DFT-r2SCAN run on Sc3Pd12Al (space group P4/mmm) finished: plasma energy ħω_p = 3.90 eV, Fermi velocity vF (rms) = 3.69 ×10⁵ m/s, figure of merit ρ0λ = 14.1 ×10⁻¹⁶ Ω m², smallest principal plasma frequency = 3.25 eV, ħω_p (max) = 4.19 eV, resistivity–mean free path product along the best axis = 12.4 ×10⁻¹⁶ Ω m²
DFT-r2SCAN run on Ag5SnSe5 (space group C2/m) finished: plasma energy ħω_p = 3.31 eV, Fermi velocity vF (rms) = 4.85 ×10⁵ m/s, figure of merit ρ0λ = 22.8 ×10⁻¹⁶ Ω m², smallest principal plasma frequency = 2.16 eV, ħω_p (max) = 4.09 eV, resistivity–mean free path product along the best axis = 15.3 ×10⁻¹⁶ Ω m²
r2SCAN+rVV10 run on intermetallic Sr₂Pd₂Bi (space group Immm, No. 71) finished: plasma energy ħω_p = 3.67 eV, Fermi velocity vF (rms) = 5.39 ×10⁵ m/s, figure of merit ρ0λ = 22.7 ×10⁻¹⁶ Ω m², smallest principal plasma frequency = 0.65 eV, ħω_p (max) = 5.35 eV, resistivity–mean free path product along the best axis = 12.5 ×10⁻¹⁶ Ω m²
r2SCAN+rVV10 run on intermetallic SrLaCu₂ (space group R3m, No. 160) finished: plasma energy ħω_p = 2.65 eV, Fermi velocity vF (rms) = 3.01 ×10⁵ m/s, figure of merit ρ0λ = 22.5 ×10⁻¹⁶ Ω m², smallest principal plasma frequency = 1.82 eV, ħω_p (max) = 2.99 eV, resistivity–mean free path product along the best axis = 18.6 ×10⁻¹⁶ Ω m²
DFT-r2SCAN run on intermetallic La₂MgSn₈ (space group P4/mmm, No. 123) finished: plasma energy ħω_p = 5.25 eV, Fermi velocity vF (rms) = 7.62 ×10⁵ m/s, figure of merit ρ0λ = 14.8 ×10⁻¹⁶ Ω m², smallest principal plasma frequency = 4.82 eV, ħω_p (max) = 5.46 eV, resistivity–mean free path product along the best axis = 13.9 ×10⁻¹⁶ Ω m²
DFT-r2SCAN run on intermetallic Li₂AgIn₈ (space group P4/mmm, No. 123) finished: plasma energy ħω_p = 6.83 eV, Fermi velocity vF (rms) = 11.0 ×10⁵ m/s, figure of merit ρ0λ = 12.1 ×10⁻¹⁶ Ω m², smallest principal plasma frequency = 6.53 eV, ħω_p (max) = 6.98 eV, resistivity–mean free path product along the best axis = 11.7 ×10⁻¹⁶ Ω m²
DFT-r2SCAN run on intermetallic Y₄Ir₃Ag (space group P4/mmm, No. 123) finished: plasma energy ħω_p = 4.64 eV, Fermi velocity vF (rms) = 5.90 ×10⁵ m/s, figure of merit ρ0λ = 14.6 ×10⁻¹⁶ Ω m², smallest principal plasma frequency = 3.97 eV, ħω_p (max) = 4.95 eV, resistivity–mean free path product along the best axis = 12.6 ×10⁻¹⁶ Ω m²
DFT-r2SCAN run on intermetallic Y₃Fe₂Ni₇ (space group R3̄m, No. 166) finished: plasma energy ħω_p = 2.06 eV, Fermi velocity vF (rms) = 1.91 ×10⁵ m/s, figure of merit ρ0λ = 24.0 ×10⁻¹⁶ Ω m², smallest principal plasma frequency = 1.70 eV, ħω_p (max) = 2.22 eV, resistivity–mean free path product along the best axis = 20.6 ×10⁻¹⁶ Ω m²